{"formula": "a-HfO2 with an OH site density of 6.7 sites/nm²", "case": "reaction SiMe3(NHSiMe3) → SiMe3* + NHSiMe3* (with one of the surface's OH pulled off it and onto the Si, so that the unit has no bond to the surface; SiMe3(NHSiMe3) = hexamethyldisilazane), supercell area of 1.19 nm²", "xc": "HSE06-D3(BJ)//r2SCAN+rVV10", "remark": "not checked against measurements; a product has no bond to the surface, and might desorb; one patch of a glass that a learned potential made", "reaction energy from the separated reactants to the adsorbed products [eV]": -1.15}